Calculated properties

At the LDA level, the (11-20) surface of Si2CGe in P3m1 (3.5 Å film) shows a WF of 4.6 eV.

According to RPBE, a (001)-oriented B1 HfN surface (18.2 Å film) (remark: doubtful: it includes the strain energy of another functional's geometry) has a surface energy γ of 1.3 J/m2.

According to PBE, Hf substituting for Ta in LuTaO4 in P2/c (1 in 4) has a unit cell dimension a of 5.034 Å, a b-axis length of 5.767 Å, a unit cell dimension c of 5.283 Å, a doped-site bond distance d_avg, averaged over the 6 nearest neighbours of 2.097 Å and a per-atom volume change ΔV/V_0 of 1.482 %.

According to PBE, a (110)-oriented zinc-blende SnC surface (7.2 Å film, hydrogen-capped) has an E_vac − E_VBM of 4.6 eV.

According to PET-MAD-S 1.6+D3(BJ) (machine-learned potential), Ba5Sr3Zn4S12 in Pm has a bulk modulus B_0 of 50 GPa.

At the PBEsol level, the (001) surface of ramsdellite MnO2 in Pnma (9.3 Å film) (remark: not the ground state) shows a conduction band minimum below the vacuum level of 6.2 eV. Experiment gives MnO2 (β, P42/mnm) an electron affinity of 5.29 eV (pyrolytic, high vacuum after heat treatment).

According to PET-MAD-S 1.6 (machine-learned potential), V2ON in P4/mmm has an energy of mixing ΔE_mix (reference states: VO and VN, both in space group Fm-3m) of 1.471 meV atom⁻¹.

According to SCAN, BAlNP in R3m has a computed min. direct gap of 2.095 eV.